Simulation summary

When cubic PdMn3 (space group Pm-3m) is calculated with optB86b-vdW, the volume is 11.6 Å³/atom. We ran vdW-DF3-opt2 on trigonal ordered Hf0.5Zr0.25Ti0.25N (space group P3m1) and found that its volume is 11.1 Å³/atom. When tetragonal PbGeTe4 (space group I422) (under biaxial strain of -0.5% in the (001) plane) is calculated with OFR2, the volume is 29.9 Å³/atom. We ran rSCAN on cubic CuAg (space group Pm-3m) and found that its volume is 14.4 Å³/atom. We ran Hartree-Fock on orthorhombic BiAuKCs (space group Ama2) and found that its volume is 47.2 Å³/atom. When tetragonal Ru2PtTi (space group P4/mmm) is calculated with LDA, the volume is 13.7 Å³/atom. We ran PBEsol on rhombohedral ordered Mg0.4Zn0.6S0.4Te0.6 (space group R3m) and found that its volume is 26.0 Å³/atom. When tetragonal Zr3Mg (space group I4/mmm) (under biaxial strain of -0.75% in the (001) plane) is calculated with r2SCAN+D3(BJ), the volume is 21.9 Å³/atom.